DFT results

compound & symmetry & system & functional & remark & result \\
\hline
PdF4 & Fdd2 & point defect S(F), Wyckoff position 16b at (0.11, 0.09, 0.78) & r2SCAN with HSE06 band edges & further charges may be stable & number of singly occupied orbitals in the +1 charge state 2; number of singly occupied orbitals in the 0 charge state 1 \\
Cd4BeSe5 & I-4 & point defect V(Cd) & r2SCAN+rVV10 with HSE06 band edges & further charges may be stable & E(0/+2) - E_VBM 0.32 eV; E_CBM - E(0/+2) 1.65 eV; E(-2/-1) - E_VBM 0.99 eV; E_CBM - E(-2/-1) 0.98 eV \\